First-principles data

crystal & space group & case & theory & remark & result \\
\hline
hexagonal SiC & P6$_{3}$mc, no. 186 & substitutional Pb on the Si site at the (3,1) single Shockley stacking fault on the (0001) plane, 4H polytype, Zhdanov numbers counted towards the Si face, charge 0 & r2SCAN (VASP) & - & ΔV$_{rel}$ at a site remote from the fault plane 12.4 Å³ \\
diamond cubic Si & Fd$\bar{3}$m, no. 227 & Zr interstitial (Zr$_{i}$), in its lowest form at each charge & HSE06 & the spin is unsure & relaxation volume in charge state 0 13.0 Å³; dE_f/dε for biaxial strain in the (001) plane, tension positive, q = 0 -100 meV/%; strain derivative of the defect formation energy for uniaxial stress along [110] (tensile strain positive), charge state 0, minimum over defect orientations -49 meV/%; highest slope of formation energy vs. tensile strain among defect orientations, uniaxial stress along [110], charge 0 -45 meV/% \\
monoclinic HfO2 & P21/c & Si on Hf's site next to a vacancy of O, in its lowest form at each charge & r2SCAN & not checked against measurements & relaxation volume for q = -1, E$_{F}$ at the VBM 4.3 Å³; relaxation volume ΔV$_{rel}$ of the -1 charge state, Fermi energy at the conduction band edge 3.4 Å³ \\
β-Ga2O3 & C2/m & Tc on Ga's site, in its lowest form at each charge & r2SCAN & not checked against measurements & relaxation volume in charge state 0 5.0 Å³ \\
alpha-quartz SiO$_{2}$ & - & O self-interstitial (O$_{i}$), in its lowest form at each charge & HSE06 & not checked against measurements & relaxation volume for q = -2, E$_{F}$ at the VBM 27.0 Å³; relaxation volume ΔV$_{rel}$ of the -2 charge state, Fermi energy at the conduction band edge -6.7 Å³; linear strain dependence of the formation energy under in-plane biaxial tension on (001), defect charge -2, Fermi level pinned at the valence band edge -161 meV/%; strain derivative of the defect formation energy for uniaxial stress along [100] (tensile strain positive), charge state -2, E$_{F}$ at the VBM, minimum over defect orientations -83 meV/%; strain coefficient of the formation energy (tension positive) for uniaxial loading along [100] with free lateral relaxation, most positive over orientations, charge -2, Fermi level at E$_{V}$ -69 meV/% \\
alpha-Al2O3 & R-3c & Ge on Al's site next to a vacancy of O, in its lowest form at each charge & DD-r2SCAN & not checked against measurements & relaxation volume in charge state 0 5.3 Å³ \\
InGaZnO4 & P2/m & Y on Ga's site, with its cations ordered, in its lowest form at each charge & DD-r2SCAN & not checked against measurements & relaxation volume in charge state 0 13.5 Å³; dE_f/dε for biaxial strain in the (001) plane, tension positive, q = 0 -79 meV/%; strain derivative of the defect formation energy under uniaxial tension along [100], charge state 0 -5 meV/% \\
beta-Si$_{3}$N$_{4}$ & - & C interstitial (C$_{i}$), in its lowest form at each charge & HSE06 & not checked against measurements & relaxation volume for q = -2, E$_{F}$ at the VBM 7.8 Å³; relaxation volume ΔV$_{rel}$ of the -2 charge state, Fermi energy at the conduction band edge 3.4 Å³; linear strain dependence of the formation energy under in-plane biaxial tension on (001), defect charge -2, Fermi level pinned at the valence band edge -95 meV/%; strain derivative of the defect formation energy for uniaxial stress along [100] (tensile strain positive), charge state -2, E$_{F}$ at the VBM, minimum over defect orientations -180 meV/%; strain coefficient of the formation energy (tension positive) for uniaxial loading along [100] with free lateral relaxation, most positive over orientations, charge -2, Fermi level at E$_{V}$ 82 meV/% \\
wurtzite GaN & P6$_{3}$mc, no. 186 & Mg dopant on a Ga site (MgGa), in its lowest form at each charge & DD-r2SCAN & not checked against measurements & relaxation volume in charge state 0 2.9 Å³ \\
C & Fd-3m & interstitial H next to interstitial H, in its lowest form at each charge & r2SCAN & - & relaxation volume in charge state 0 7.7 Å³; dE_f/dε for biaxial strain in the (001) plane, tension positive, q = 0 -390 meV/%; strain derivative of the defect formation energy for uniaxial stress along [110] (tensile strain positive), charge state 0, minimum over defect orientations -280 meV/%; highest slope of formation energy vs. tensile strain among defect orientations, uniaxial stress along [110], charge 0 -104 meV/% \\
wurtzite AlN & - & Y–O defect pair (YAl–ON), in its lowest form at each charge & r2SCAN & not checked against measurements & relaxation volume for q = +1, E$_{F}$ at the VBM 11.1 Å³; relaxation volume ΔV$_{rel}$ of the +1 charge state, Fermi energy at the conduction band edge 17.8 Å³; linear strain dependence of the formation energy under in-plane biaxial tension on (001), defect charge +1, Fermi level pinned at the valence band edge -181 meV/%; strain derivative of the defect formation energy for uniaxial stress along [100] (tensile strain positive), charge state +1, E$_{F}$ at the VBM, minimum over defect orientations -79 meV/%; strain coefficient of the formation energy (tension positive) for uniaxial loading along [100] with free lateral relaxation, most positive over orientations, charge +1, Fermi level at E$_{V}$ -35 meV/% \\
cubic Ru & Fm$\bar{3}$m, no. 225 & Ti substituting for Ru at an intrinsic stacking fault (ISF) on (111) & r2SCAN (VASP) & - & ΔV$_{rel}$ at a site remote from the fault plane 2.3 Å³ \\
TiAlN2 & I41/amd & O migration by the interstitial mechanism, at rest O takes a site of N and pushes that atom out, at the highest saddle for diffusion within the (001) plane, O next to 1 Al and 2 Ti and 2 N, host N displaced off the lattice sites & r2SCAN & rough, from a coarse k-mesh & trace of the relaxation volume tensor 14.7 Å³ \\